Computed values

With r2SCAN+rVV10, we obtain for the reaction Si2H6(g) → Si2H5* + H* (dissociative adsorption; Si2H5 goes to the Ge atom and H to the Si atom) at two bonded surface atoms (bare Si and bare Ge) on H-covered Si(110) surface, apart from the reacting sites (1.25 nm² cell) a product-state bond length of the newly formed Si–Ge bond of 2.40 Å and a product-state bond length of the newly formed H–Si bond of 1.50 Å.
With r2SCAN+rVV10, we obtain for the reaction SiHCl3(g) → SiCl3* + H* (dissociative adsorption) at two bonded surface atoms (bare Ge and bare Ge) on H-covered Ge(110) surface, apart from the reacting sites (1.36 nm² cell) a product-state bond length of the newly formed Si–Ge bond of 2.42 Å and a product-state bond length of the newly formed H–Ge bond of 1.54 Å.